Calculated properties

formula; space group; case; functional; remark; result
cubic rocksalt (B1) AlN with calcium and tin substituting 8.33% and 8.33% of the cations, respectively; -; stress-free, Al40Ca4Sn4N48 SQS supercell, one configuration; DFT (PBEsol); not checked against measurements; a lattice parameter 4.177 Å
adsorbed CH3OH on Me-amd-precovered (3.1 nm⁻²) Ru(0001); -; 1.59 nm² cell, Me-amd: N,N'-dimethylacetamidinate; optB88-vdW//rev-vdW-DF2; the same calculation in rev-vdW-DF2 missed its lab check on clean surfaces; adsorption energy ΔE_ads (exothermic negative) -0.38 eV
Sn_Ga point defect close to the interface of amorphous HfO2 on amorphous InGa3Zn2O8; -; 0.4 Å deep in the a-InGa3Zn2O8 layer measured from interface 2, bonded to 4 O; TASK; "one site in one model; a metastable level in HSE06; the glass itself may hold the carrier; not converged with the cell's size; the same calculation in HSE06 missed its lab check"; thermodynamic transition level ε(0/-1) relative to the valence band maximum of amorphous InGa3Zn2O8 2.39 eV
Ir(CH2CHCHCH2)Cp adsorbed on Ir(211) precovered with 7.7 NH per nm²; -; 1.82 nm² cell; rev-vdW-DF2; -; "q_Bader(ads) -0.02 e; ΔΦ (after minus before adsorption) -0.28 eV; largest harmonic frequency of the adsorbed species 3157 cm-1"
O vacancy with added Cl near the interface of nitrided SiO2 on the polar faces of 4H-SiC; -; interface 1, 4H-SiC(0001) (Si face) against nitrided a-SiO2, site 0.9 Å into the SiO2; HISS; "one site in one model; not checked against measurements"; "energy required to remove the Cl atom to a free neutral atom at fixed defect charge +1 4.72 eV; energy required to remove the Cl atom to a free neutral atom at fixed defect charge 0 2.02 eV; Eb(Cl) (free-atom reference, EF = EV of 4H-SiC, positive if bound) 3.91 eV; Cl binding energy Eb (free-atom reference, positive if bound, EF at 4H-SiC midgap) 3.23 eV; binding energy relative to an isolated Cl atom with the Fermi level at the conduction band minimum of 4H-SiC (positive = bound) 2.03 eV"
wurtzite GaN; P63mc; Be on Ga's site next to Mn on Ga's site, charge +1, spin 1, about Cs symmetry, nucleus: Be with 3 N at 1.73 Å, part of the defect, 3.43 Å from the atom with the most spin; r²SCAN on HSE06 geometries; -; "A_iso(⁹Be) -0.12 MHz; axial component b of the beryllium-9 hyperfine tensor (A∥ = A_iso + 2b) -0.29 MHz; ⁹Be nuclear quadrupolar coupling constant CQ 1.77 MHz; atomic spin population (Voronoi partitioning) 0.006 electrons"
RhCl2 on Rh(100); -; -; r²SCAN+rVV10//rev-vdW-DF2; the same calculation in rev-vdW-DF2 missed its lab check; reaction energy of formation from solid rhodium, gaseous HCl and gaseous H2 -2.29 eV
amorphous In-Ga oxide (In:Ga = 2:1); -; O atom (bonded to 3 In and 1 Ga at 1.84 to 2.51 Å), defect-free, quenched sample 8; r²SCAN with semicore states; "such values missed their lab check; a learned potential made the glass"; C_Q (e²qQ/h) of ¹⁷O -3.19 MHz
gaseous SnCl(NH2)2; -; name: diamidochlorotin; binary-encounter-Bethe (BEB) theory on G0W0 levels//ωB97X-D3(BJ); not checked against measurements; E(σ_max) for electron-impact ionization 67 eV
AlP (F-43m) with Zn on 3.12% of the Al sites (7.6×10²⁰ cm⁻³); -; periodic array of neutral dopants, at the undoped r2SCAN lattice, no spin-orbit coupling; r2SCAN meta-GGA; the same calculation in HSE06 missed its lab check; "optical (conductivity) effective mass of holes 0.655 m_e; ħω_p 1.26 eV"
perovskite CaTiO3 with 1 La for Ca and 1 Li for Ca in 8 formula units; -; lowest arrangement found, stress-free, space group Pm, pseudocubic axes a ≤ b ≤ c; DFT-LDA; "not checked against measurements; the perovskite cell's tilts and polarity may come from its cation order; includes local shifts around the defects"; "site-averaged Ti polar displacement δa 0.000 Å; mean polar off-centring of titanium along the b axis 0.025 Å; avg. Ti polar shift ∥ c 0.085 Å"
bixbyite In2O3; Ia-3; Hf at the In position paired with an O monovacancy, In site with 6 O ligands, mean bond length 2.19 Å, net spin moment 0 μB when the charge is +3 and 1 μB when it is +2; DD-r²SCAN; "the pair isn't bound at some charges; such values missed their lab check"; vertical photoionisation energy for electron release from charge state +2 1.58 eV
2H-MoS2; P63/mmc; Nb on Mo's site next to O on S's site, 2H polytype, at the measured lattice, charge -1, atom: O with 2 Mo at 2.07 Å and 1 Nb at 2.08 Å, part of the defect; r2SCAN meta-GGA; -; net Bader charge on O in the ground state -1.08 e
short-circuited CoSi2(001)/Hf0.5Zr0.5O2(001)/CoSi2(001) capacitor with a ferroelectric Pca2_1 film and Si-terminated electrodes; -; 8 cation planes thick, ordered alloy, fluorite-type CoSi2 strained to fit the film, abrupt single-domain model, polarization counted from cubic fluorite, with 1/2 F added for each outermost cation at its top interface, polarized toward the top interface; LDA on r²SCAN+rVV10 geometries; "the same calculation in HSE06 missed its lab check; the electrode is strained by up to 5.1%"; "φBn at the interface where P points from the electrode into the film 1.20 eV; electron Schottky barrier height with polarization pointing toward the interface 1.23 eV; hole injection barrier at the electrode from which the polarization points away 2.77 eV; Schottky barrier for holes ΦBp (P toward the contact) 2.73 eV"
tetragonal AlInP2; P-4m2; Cu interstitial, at the chemical-potential limit giving the lowest formation energy, Δμ(Cu) = 0 eV (elemental reference); r²SCAN with HSE06 band edges + a hydrogenic model with r²SCAN's band mass; "a lower state may be missing; not checked against measurements"; formation energy in the 0 charge state with the Fermi level at the valence band maximum 2.21 eV
AlCl2I* on Al/Cu-terminated η2-CuAl(001), Miller indices in the b < c < a setting; -; -; r²SCAN+rVV10//rev-vdW-DF2; the same calculation in rev-vdW-DF2 missed its lab check on binding energies; "harmonic free energy of adsorption at 10 Pa and 200 °C -1.06 eV; harmonic free energy of adsorption at 10 Pa and 300 °C -0.79 eV; harmonic free energy of adsorption at 10 Pa and 400 °C -0.52 eV"
three-step thermal ALD of CoAl on Al/Co-terminated CoAl(110) (Co(tmeda)Cl2 pulse, then AlI3, then H2); -; doses: 10 Pa for 2 s then 100 Pa for 10 s then 100 Pa for 10 s, with 5 s purges, tmeda: tetramethylethylenediamine; a mean-field microkinetic model on RPBE//rev-vdW-DF2 (worse than guessing on published processes); "this model missed its lab check; the model has no sink for the precursor's carbon, so any that stays limits growth; no growth of CoAl, with solid AlN favoured; that may be false, as this functional puts deposition too far uphill"; "net growth per cycle (GPC) of Al at 100 °C 0.00 atoms/nm²; net growth per cycle (GPC) of Co at 100 °C 0.00 atoms/nm²"
ScAl7N8; Cm; Pb on Al's site, an ordered alloy, on the 2a site with 4 N neighbours at a mean 1.91 Å; DD-RSH-CAM; "spin-orbit coupling matters here, and is left out; this method missed its lab check"; "(0/+1) level relative to the valence band maximum 3.72 eV; (0/+1) level's depth below the conduction band minimum 2.28 eV; (−1/0) level relative to the valence band maximum 3.97 eV; (−1/0) level's depth below the conduction band minimum 2.03 eV"
quartz (O2Si); P3221; Ge at the Si position paired with a Na interstitial, spin magnetic moments of 1 and 0 μB in charge states 0 and -1, respectively, metastable in charge state -1; DD-r²SCAN; one charge is never the lowest (negative U); "(−1/0) level relative to the valence band maximum 7.40 eV; (−1/0) level's depth below the conduction band minimum 3.18 eV"
Au; Fm-3m; Ca on Au's site at the coherent twin boundary on (111); r²SCAN (VASP); not checked against measurements; "segregation energy at the site closest to the fault plane (negative = bound) -0.022 eV; ΔE_seg (most favorable site near the fault, negative = segregation favored) -0.024 eV"
Ge(001)-(2×1):Cl surface, apart from the reacting sites; -; reaction SiCl4(g) → SiCl3* + Cl* (dissociative adsorption) at the two atoms of one dimer (bare Ge and bare Ge), lateral cell area of 2.56 nm²; r²SCAN+rVV10; this method missed its lab check on barriers; "transition-state energy relative to the adsorbed state 0.88 eV; saddle-point energy relative to the separated reactants 0.26 eV; ΔE‡_rev 1.59 eV; overall kinetic barrier (largest cumulative energy climb between any state and a later one) 0.88 eV"
amorphous In-Ga oxide (In:Ga = 1:1); -; "O atom (bonded to 3 Ga; 3.15 Å from the defect) at an O vacancy with one H 2.1 Å away (charge -1; as H on metal; the missing O was bonded to 2 In and 1 Ga; the metals nearest to the vacant site are Ga at 1.6 Å, In at 2.0 Å, In at 2.2 Å, In at 3.7 Å and Ga at 3.7 Å)"; LAK on r²SCAN geometries; "such values missed their lab check; a learned potential made the glass; it may ionize in a larger cell; metals trap two of the electrons, and in HSE06 such forms are almost never as stable as charge +1"; C_Q (e²qQ/h) of ¹⁷O 5.34 MHz
gas-phase formation of InH3 and SiH3F from InH2F and SiH4 via ligand exchange; -; -; ωB97M-V//ωB97X-D3(BJ); not checked against measurements; Δ‡H at 298 K (singlet PES, referenced to separated reactants) 2.0 kJ/mol
a-Al2O3 (7.2 OH/nm²); -; "N atom (bonded to C and W; accepting an H bond from O) of intact adsorbed W(NtBu)2(NMe2)2, 0.45 nm⁻² coverage"; r²SCAN+rVV10; "one small patch, and a learned potential made the glass; the surface is metastable, as it has a lower form; at best metastable, as a reacted form is lower"; "bond length d(N-C) 1.45 Å; bond length d(N-W) 1.76 Å; H···acceptor distance of the hydrogen bond accepted from O 2.33 Å; height along the surface normal, measured from the adsorbate-free slab's topmost heavy atom 2.0 Å"
Si–O scission in Si(OH)F2-OH by H2F3⁻(aq); -; microsolvated by 3 extra waters, 1 mol/L etchant, associative route; B3LYP-D4/C-PCM; this method missed its lab check; free energy difference at 25 °C between the two points that fix the ωB97M-V barrier (upper minus lower) 26.8 kJ/mol
B-substituted Ge dangling-bond site (two Ge and one O back-bonds) near the GeO2/Ge(001) interface; -; depth in Ge = 0.8 Å, relative to interface 1; r2SCAN meta-GGA; "one site in one model; not checked against measurements"; passivation reaction energy (negative if exothermic) exchanging atoms with α-rhombohedral B and Ge (Fermi level at mid-gap of Ge) -0.66 eV
C; Fd-3m; B on C's site next to Ge on C's site, in its lowest form at each charge; r2SCAN meta-GGA; the pair may not be bound; "lowest eigenvalue of the elastic dipole tensor in charge state -1, with the Fermi level at the VBM (positive for lattice expansion) 35.7 eV; intermediate principal value of the elastic dipole tensor (positive = expansive) for charge state -1, Fermi level at the VBM 35.7 eV; largest eigenvalue of the defect force-dipole tensor at charge -1, with the Fermi level at the valence band edge (positive when the defect expands the lattice) 36.0 eV"
the reaction NiCp(NO)* → Ni(cyclo[CCHCHCHCH])(NO)* + H* on Al/Ni-terminated NiAl(110) precovered with 10.7 H per nm²; -; 0.94 nm² cell; optB88-vdW//rev-vdW-DF2; "the same calculation in rev-vdW-DF2 missed its lab check on clean surfaces' barriers; the layer rearranges into a higher form than its reference, and a lower one may exist; the barrier may be too high, as the path starts above the reactants' lowest state"; activation energy from the adsorbed reactant 2.28 eV
non-polar o-HfO2 (Pbcn) with 1.56% of the O sites empty and no compensating dopant; -; epitaxially constrained to the polar phase's 0% biaxially strained (001) plane, in its own most stable orientation, Hf32O63 cell; r2SCAN meta-GGA; not checked against measurements; ΔE relative to the polar Pca2_1 film 56.9 meV per formula unit
Zr adatom on free-standing 1L 1H-MoSe2 with one top-face Se atom exchanged for O; -; -; RPBE on r²SCAN+rVV10 geometries; "the same calculation in r2SCAN+rVV10 missed its lab check; the top is a crossing of two electronic states; the highest hop lies on one face, not in the crossing"; "transition-state energy relative to the isolated atom, for passage through the sheet -1.80 eV; energy difference between the penetration transition state and an adatom on the pristine sheet, positive if the transition state is higher 0.08 eV"
bare (111)-oriented silver surface; -; ordered monolayer of the phosphonic acid C6H2F5O3P (R-PO(OH)2 → RPO3H* + ½ H2, R = pentafluorophenyl), grafting density 3.47 molecules/nm², 2 per simulation cell; optB88-vdW on rev-vdW-DF2 geometries; "not checked against measurements; noisy by about 0.05 eV"; φ (uncoated substrate) 4.78 eV
aqueous conversion of [As(C2H4NO2)(OH)3]⁻ (seesaw, singlet, ligand bound by 1 amine N) to [AsO(C2H4NO2)(OH)]⁻ (trigonal pyramidal, singlet, ligand bound by 1 amine N); -; "balanced by liquid water; ligand, in any protonation state: glycinate"; r²SCAN-D4/SMD//B3LYP-D4 with no outer waters; not checked against measurements; standard-state Gibbs free energy change (25 °C) 8.6 kJ/mol